First-principles data

formula & symmetry & system & theory & remark & result \\
\hline
tetragonal O$_3$PbTi & #99 & Sn incorporated on the Ti sublattice & DD-RSH-CAM & this charge state isn't settled & d$_{NN}$(Sn–O) at q = +2 1.98 Å; off-centre displacement of the Sn atom at charge +2 0.17 Å; d$_{NN}$(Sn–O) at q = 0 1.95 Å; off-centre displacement of the Sn atom at charge 0 0.04 Å \\
α-In2Se3-type monolayer of Ga2S3 at the transition state of uniform reversal with its dipole like the polar form's & - & the polar form is taken with its fourfold metal below and sixfold above, in an applied vertical field D/ε0, positive upward, atoms held fixed & LDA & not checked against measurements & E − E$_{polar}$ at -2 V/nm 146.35 meV per 5-atom cell; E − E$_{polar}$ at -1 V/nm 137.06 meV per 5-atom cell; E − E$_{polar}$ at -0.4 V/nm 131.53 meV per 5-atom cell; E − E$_{polar}$ at 0 V/nm 127.86 meV per 5-atom cell; E − E$_{polar}$ at 0.4 V/nm 124.20 meV per 5-atom cell; E − E$_{polar}$ at 1 V/nm 118.74 meV per 5-atom cell \\
ZrO$_2$($\bar{1}$11) (monoclinic, clean surface) & - & intact adsorbed Hf(NMe2)4, adsorbate coverage of 0.75 per nm² & r2SCAN on r2SCAN+rVV10 geometries & - & vacuum level with the adsorbate relative to that of the adsorbate-free surface -0.43 eV \\
amorphous Si3N4 with 4.3 NH2 and 4.3 NH per nm² & - & reaction N-H* + Mo(NtBu)2(NMe2)2 → N-Mo(NtBu)2(NMe2)* + HNMe2 (Mo(NtBu)2(NMe2)2 = bis(tert-butylimido)bis(dimethylamido)molybdenum) at a full inhibitor layer of acetic acid (bound by AcOH + NH2* → C2H3O2* + NH3; 4.3 per nm²), 1.16 nm² cell, gas at 10 Pa & transition-state theory on optB88-vdW//r2SCAN+rVV10 & not checked against measurements; an unconfirmed saddle; crowded by its periodic images; its edge-sharing tetrahedra may be unusually reactive; one patch of a glass that a learned potential made; the slab has a lower form; with estimated vibrations & activation energy of the reaction from the adsorbed state, from the local Arrhenius slope at 250 °C 2.15 eV; log10 of the rate constant from the adsorbed state in s⁻¹ at 250 °C -10.1 \\
wurtzite ZnO & P63mc & Ag on Zn's site, net spin 1 μB at charge 0 and 0 μB at charge -1 & HISS + one-dimensional multiphonon theory with HSE06 coupling & from an extrapolated curve; near or past the s-wave limit, so it only shows fast capture; depends on where the coupling is taken; such values missed their lab check badly, and real capture can be far faster & direct multiphonon hole capture cross-section at 300 K, charge state -1 1.4e-14 cm² \\
Mg + Sn system (two neutral atoms in free space) & - & head-on impact, CM-frame energies, lowest electronic state obtained & scalar-relativistic MP2 & not checked against measurements & distance of closest approach at 1 eV 2.120 Å; distance of closest approach at 3 eV 1.928 Å; distance of closest approach at 10 eV 1.621 Å; distance of closest approach at 30 eV 1.308 Å; distance of closest approach at 100 eV 1.010 Å; distance of closest approach at 1000 eV 0.523 Å \\
an O vacancy with added N near the interface of amorphous Al2O3 on amorphous InGaZn4O7 & - & 0.2 Å into the amorphous InGaZn4O7 from interface 2 & HISS & one site in one model; a lower structure may be missing; not checked against measurements & binding energy with respect to atomic N (positive = exothermic binding), q = +2 → +2 2.75 eV \\
the product complex of the gas-phase ligand exchange RhCl(CO)2 + Si2H6 → RhH(CO)2 + SiH3SiH2Cl & - & singlet & PBE0-D3(BJ)//ωB97X-D3(BJ) & not checked against measurements & enthalpy at 298 K with respect to the infinitely separated reactants -146.0 kJ mol⁻¹ \\
the reaction Ru(Me-amd)2(CO)2(g) + 2 N2H4(g) → Ru(s) + 8 HCN(g) + 2 CO(g) + 9 H2(g) & - & Me-amd: N,N'-dimethylacetamidinate & rev-vdW-DF2 & this method missed its lab check, putting depositions too far uphill & reaction energy (electronic) 14.25 eV; reaction Gibbs energy at 200 °C with all gaseous species at partial pressures of 1 bar 1.01 eV; reaction Gibbs energy at 300 °C with all gaseous species at partial pressures of 1 bar -1.19 eV; reaction Gibbs energy at 400 °C with all gaseous species at partial pressures of 1 bar -3.42 eV \\
a-HfO$_2$ slab with 6.7 surface OH per nm² & - & reaction [C6H6N]* + HfCp2Cl2 → Cl* + [C6H6N]Hf(C5H5)2Cl (HfCp2Cl2 = dichlorobis(cyclopentadienyl)hafnium) at a full inhibitor layer of aniline (bound by aniline + OH* → C6H6N* + H2O; 4.2 per nm²), less one molecule per cell,, 1.19 nm² surface unit cell & r2SCAN+rVV10 & not checked against measurements; one patch of a glass that a learned potential made & adsorbed-product state energy with respect to the isolated reactants -0.86 eV; energy of the separated products relative to the separated reactants 0.40 eV \\
Ir & Fm-3m & jump of one solute V atom into a neighboring Ir vacancy, 2.72 Å jump with fractional vector 0, 0.5, 0.5 & RPBE & not checked against measurements; not relaxed in its magnetic state & saddle-point energy relative to the initial state 1.97 eV \\
amorphous multicomponent oxide with In, Ga and Zn cations in a mole ratio of 3:2:1 & - & Ga atom (bonded to 4 O; 3.86 Å from the defect) at an O vacancy holding one H (charge +1; as H on metal; the missing O was bonded to 2 In and 2 Ga; nearest metals In at 2.0 Å, Ga at 2.3 Å, In at 2.3 Å, Ga at 2.4 Å and In at 2.9 Å) & r²SCAN & such values missed their lab check; a learned potential made the glass; the sign means little, as η is near 1 & C_Q(⁷¹Ga) -15.0 MHz; asymmetry η$_Q$ of the quadrupole coupling tensor 0.96 \\
adsorbed Al(CH$_3$CH(CH$_2$)CH$_3$)F$_2$ on the mixed Al–Co-terminated (110) facet of CoAl & - & - & optB88-vdW//rev-vdW-DF2 & the same calculation in rev-vdW-DF2 missed its lab check & surface binding energy of the adsorbate, E$_b$ (negative if bound) -2.01 eV; formation energy taking Al(s), CH$_4$(g), HF(g) and H$_2$(g) as the reference states -2.43 eV \\
bare W(110) versus amorphous Si$_3$N$_4$ with 4.3 NH$_2$ and 4.3 NH per nm² & - & initial uptake of MoCl5 after the inhibitor butyl(dimethylamino)dimethylsilane (100 Pa; a layer with a one-molecule gap in each cell wherever it stays), partial pressure of the precursor: 10 Pa & transition-state theory on optB88-vdW//r2SCAN+rVV10 (no better than guessing on published processes) & r2SCAN+rVV10 missed its lab check on sticking probabilities; first steps on ideal surfaces, not a film's selectivity; one patch of a glass that a learned potential made; the slab has a lower form; this approach missed its lab check on selectivity; uptake on Si3N4 may be too high; uptake on W(110) is rough & log10 of the uptake selectivity for W(110) over Si$_3$N$_4$ (ratio of rates) at 250 °C 0.0; log10 of the uptake selectivity for W(110) over Si$_3$N$_4$ (ratio of rates) at 400 °C 0.0; log10 of the uptake selectivity for W(110) over Si$_3$N$_4$ (ratio of rates) at 550 °C 0.4 \\
H_i in a-In-Ga-Zn-O (In:Ga:Zn = 1:4:1) & - & total charge -1, r(H–Ga)₁ = 1.70 Å, r(H–Ga)₂ = 1.75 Å, r(H···O) = 2.42 Å to the nearest O & r²SCAN & a learned potential made the glass; this method's wavenumbers just missed their lab check & harmonic ν$_{max}$ of H 1712 1/cm; q$_{Bader}$(H) -0.49 e \\
amorphous InGaZnO$_4$ surface with OH at an areal density of 6.9 nm⁻² & - & surface In atom (bonded to 5 O, and to Cl of the adsorbate; 1.2 Å below the adsorbate-free surface's top heavy atom) beside reacted TaCl5 (split into Cl4Ta (on In and O) and Cl (on Ga)), adsorbate coverage of 0.86 per nm² & PBEsol ΔSCF on r2SCAN+rVV10 geometries & its lab check passed, but had no case like this; one small patch, and a learned potential made the glass; the surface is metastable, as it has a lower form; other products may be lower & E$_B$(In 3d5/2) − E$_B$(substrate In 3d5/2) 0.55 eV \\
cubic Cu & #225 & freestanding (100) thin film (t = 0.72 nm), 4 atomic layers thick, top surface covered by an ordered fluorine overlayer at 7.8 atoms nm⁻², T = 300 K, current ∥ [011] & RPBE on rescaled r2SCAN geometries & not checked against measurements & ballistic conductance per width G/W at -0.2 eV relative to the Fermi level 7.19 G₀/nm; ballistic conductance per width G/W at -0.1 eV relative to the Fermi level 6.67 G₀/nm; ballistic conductance per width G/W at +0.1 eV relative to the Fermi level 5.05 G₀/nm; ballistic conductance per width G/W at +0.2 eV relative to the Fermi level 4.62 G₀/nm \\
CH$_2$-bridged OSG (SiCOH) with CH$_2$ at 25% of the bridging sites (modeled as Si$_{32}$C$_{16}$O$_{48}$H$_{32}$) & - & one H2O molecule & PBE0-D3(BJ) on r2SCAN+rVV10 geometries & not checked against measurements; the glass is a bond-switching model & insertion energy at the most favorable site (from the gas phase, negative when bound, median across 5 cells) -0.53 eV \\
MgSiO$_3$ (amorphous) & - & reaction Si-O + HF → Si-F + H-O of one molecule with one Si-O bond, at one 1.59 Å bond chosen for a low-energy saddle point, where the Si under attack has 4 O neighbours and the leaving O has 1 Si and 2 Mg, its other bonds lying at 90° and 135° to this one & PBE0-D3(BJ) on r2SCAN+rVV10 geometries & a learned potential made the glass & calculated Γ-point band gap of the cell before the molecule is introduced 6.06 eV; calculated supercell band gap at Γ with the unreacted molecule nearby 5.96 eV \\
Sb on W's site in amorphous W2N & - & mean over sites & PBEsol on r2SCAN geometries & not checked against measurements; a learned potential made the glass; sites were chosen for an easy hop of the host's atom & vacancy binding energy, E$_b$, with a neighbouring W vacancy (positive if attractive) 0.69 eV \\
Cu2O & Pn-3m & N on O's site next to N on O's site, charge -1, D2d symmetry & r²SCAN & - & mean N–Cu bond length over 4 bonds for the other of the two N atoms in the defect 1.804 Å; average N–Cu bond length over 4 bonds to one of the two N atoms in the defect 1.803 Å; total spin magnetic moment 1 μB \\
gas-phase reaction MnCp(CO)2(PH3) → MnCp(CO)(PH3) + CO & - & - & a collision-limit estimate on ωB97M-V//PBE0-D3(BJ) & not checked against measurements; unsure, as CCSD(T) disagrees & upper limit of log10 k∞ (k∞ in s⁻¹) at 200 °C 0.6; upper limit of log10 k∞ (k∞ in s⁻¹) at 300 °C 3.8; upper limit of log10 k∞ (k∞ in s⁻¹) at 400 °C 6.0 \\
reaction Mo(CH2CHCH2)Cp(CO)2* → MoCp(CO)2* + CH2CHCH2* on Mo(321) & - & - & r2SCAN+rVV10//rev-vdW-DF2 & this method puts whole depositions too far uphill & energy change of the surface reaction, each species adsorbed on its own -1.23 eV \\
L10 TiAl(111) under a thin melt-quenched Al2O3 layer & - & layer of 49 atoms per nm², mean of 2 samples, 111 Å² surface cell & r²SCAN & a learned potential made the layer & mean aluminum–aluminum bond length between added atoms and the underlying surface 2.83 Å; average Al–O bond length between deposited atoms and the substrate 1.88 Å; average Ti–Al bond length between deposited atoms and the substrate 2.88 Å; average Ti–O bond length between deposited atoms and the substrate 2.12 Å \\
GaN & - & Cu incorporated on the Ga sublattice, lowest formation energy configuration for each q & HSE & not checked against measurements & trace of the relaxation volume tensor for q = +1, E$_F$ at the VBM 0.8 Å3; relaxation volume for q = +1, E$_F$ at the CBM 6.9 Å3; linear strain dependence of the formation energy under in-plane biaxial tension on (001), defect charge +1, Fermi level pinned at the valence band edge -36 meV/%; rate of change of formation energy with axial tensile strain, stress applied along [100] only, charge +1, electron chemical potential at the valence band maximum -12 meV/% \\
bare α-Al2O3(0001) & - & O atom (bonded to C, and to Al of the surface; one of 2 alike) of intact adsorbed CoCp(CO)2, coverage 0.73 per nm² & HSE06 ΔSCF on r2SCAN+rVV10 geometries & not checked against measurements; less sure, as electrons probably drifted into a level that the hole pulls down & core-level O 1s binding-energy shift (relative to O bonded to C in gaseous CoCp(CO)2) 0.74 eV \\
orthorhombic CN$_4$Si$_2$ & #41 & Cl incorporated on the N sublattice, substitutional site 8b, coordination number 1 with C ligands, mean bond length at the site 1.21 Å & r2SCAN with HSE06 band edges & a further charge may be stable & highest stable charge q 2 e; minimum stable charge state 0.00 e \\
the reactant complex of the gas-phase ligand exchange NbI5 + AlCl3 → NbClI4 + AlCl2I & - & singlet & PW6B95-D3(BJ)//ωB97X-D3(BJ) & not checked against measurements & enthalpy at 298 K with respect to the infinitely separated reactants -69.8 kJ mol⁻¹ \\
conversion of adsorbed cyclo[CCCH$_2$CCHCHCHCH] into adsorbed CH$_2$CCHCHCHCHCC on the Si-terminated (011) face of PtSi (axis order b < a < c) & - & - & optB88-vdW//rev-vdW-DF2 & not checked against measurements & energy change of the surface reaction, each species adsorbed on its own -0.41 eV \\
a-WO$_3$ with 4.1 OH/nm² (W native oxide model) & - & reaction AcOH → OAc* + H* (by O-H scission; AcOH = acetic acid), 1.46 nm² surface unit cell & rev-vdW-DF2//r2SCAN+rVV10 & not checked against measurements; one patch of a glass that a learned potential made & adsorbed-product state energy with respect to the isolated reactants -0.74 eV \\
(0001) surface of wurtzite CoO bearing 5.7 bridging OH groups per square nanometre, representing cobalt native oxide & - & reaction Mo(CO)6 → Mo(CO)5* + CO, surface cell area 1.40 nm², p = 10 Pa & transition-state theory on rev-vdW-DF2//r2SCAN+rVV10 & this method missed its lab check on sticking probabilities; this method nearly closes the oxide's gap & log10 of the net rate per site in s⁻¹ at 150 °C, for this reaction in the absence of competing ones -6.3; log10 of the net rate per site in s⁻¹ at 250 °C, for this reaction in the absence of competing ones -5.3; log10 of the net rate per site in s⁻¹ at 350 °C, for this reaction in the absence of competing ones -4.6; log10 of the net rate per site in s⁻¹ at 450 °C, for this reaction in the absence of competing ones -4.0 \\
AsGa & - & defect pair of a vacant Ga site and O incorporated on the As sublattice, charge 0, spin 1, about Cs symmetry, nucleus: As with 3 Ga at 2.44 to 2.46 Å, with the most spin, mean of 2 alike & PBEsol on HSE06 geometries & the isotropic part lacks core polarization; in a test radical the isotropic part was over 25% off the all-electron value & isotropic part of the ⁷⁵As hyperfine interaction 142 MHz; ⁷⁵As anisotropic hyperfine constant b (A∥ = a + 2b) 42.7 MHz \\